Simulation summary

1. RbCu2S3 [Cmcm, #63]: r2SCANh density 3.90 g/cm³, energy above competing phases 29 meV/atom